Task: estimate the r2SCAN meta-GGA result for AuRuSc2 (#123).
Answer: mean atoms-in-molecules (AIM) basin volume for Sc 10.5 Å^3, mean atoms-in-molecules (AIM) basin volume for Ru 24.1 Å^3 and mean atoms-in-molecules (AIM) basin volume for Au 26.1 Å^3

Task: estimate the r2SCAN meta-GGA result for Ni2Fe3 (#53).
Answer: mean atoms-in-molecules (AIM) basin volume for Fe 11.2 Å^3 and mean atoms-in-molecules (AIM) basin volume for Ni 11.7 Å^3

Q: What does r2SCAN meta-GGA give for AlBeFeV (#216)?
A: The mean atoms-in-molecules (AIM) basin volume for V is 10.6 Å^3, the mean atoms-in-molecules (AIM) basin volume for Fe is 21.2 Å^3, the mean atoms-in-molecules (AIM) basin volume for Be is 5.9 Å^3 and the mean atoms-in-molecules (AIM) basin volume for Al is 6.6 Å^3.

Q: What does r2SCAN+rVV10 give for C3H9N9O2 (#4)?
A: The mean atoms-in-molecules (AIM) basin volume for C is 6.2 Å^3, the mean atoms-in-molecules (AIM) basin volume for H is 3.6 Å^3, the mean atoms-in-molecules (AIM) basin volume for O is 15.2 Å^3 and the mean atoms-in-molecules (AIM) basin volume for N is 12.9 Å^3.

Q: What does r2SCAN+rVV10 give for SiS2 (#14)?
A: The mean atoms-in-molecules (AIM) basin volume for Si is 5.7 Å^3 and the mean atoms-in-molecules (AIM) basin volume for S is 32.3 Å^3.

Q: What does r2SCAN meta-GGA give for Y11Mg9Cu4 (Cmmm)?
A: The mean atoms-in-molecules (AIM) basin volume for Y is 21.6 Å^3, the mean atoms-in-molecules (AIM) basin volume for Mg is 24.0 Å^3 and the mean atoms-in-molecules (AIM) basin volume for Cu is 35.3 Å^3.

Q: What does r2SCAN+rVV10 give for AgRh3Ba8 (#166)?
A: The mean atoms-in-molecules (AIM) basin volume for Ba is 42.2 Å^3, the mean atoms-in-molecules (AIM) basin volume for Rh is 41.3 Å^3 and the mean atoms-in-molecules (AIM) basin volume for Ag is 46.5 Å^3.

Q: What does r2SCAN meta-GGA give for PtSnSe (P213)?
A: The mean atoms-in-molecules (AIM) basin volume for Pt is 21.9 Å^3, the mean atoms-in-molecules (AIM) basin volume for Sn is 19.0 Å^3 and the mean atoms-in-molecules (AIM) basin volume for Se is 22.2 Å^3.

Task: estimate the r2SCAN+U result for MnCo2Na2O6 (#12).
Answer: mean atoms-in-molecules (AIM) basin volume for Na 7.9 Å^3, mean atoms-in-molecules (AIM) basin volume for Co 7.3 Å^3, mean atoms-in-molecules (AIM) basin volume for Mn 6.7 Å^3 and mean atoms-in-molecules (AIM) basin volume for O 12.6 Å^3

Task: estimate the r2SCAN meta-GGA result for Al2Y4La (#166).
Answer: mean atoms-in-molecules (AIM) basin volume for La 27.5 Å^3, mean atoms-in-molecules (AIM) basin volume for Y 23.9 Å^3 and mean atoms-in-molecules (AIM) basin volume for Al 38.0 Å^3

Task: estimate the r2SCAN meta-GGA result for Zn3AuPd2 (#123).
Answer: mean atoms-in-molecules (AIM) basin volume for Pd 16.8 Å^3, mean atoms-in-molecules (AIM) basin volume for Au 19.5 Å^3 and mean atoms-in-molecules (AIM) basin volume for Zn 11.3 Å^3

Task: estimate the r2SCAN meta-GGA result for Pd2MgY3 (#123).
Answer: mean atoms-in-molecules (AIM) basin volume for Y 18.0 Å^3, mean atoms-in-molecules (AIM) basin volume for Mg 28.1 Å^3 and mean atoms-in-molecules (AIM) basin volume for Pd 29.7 Å^3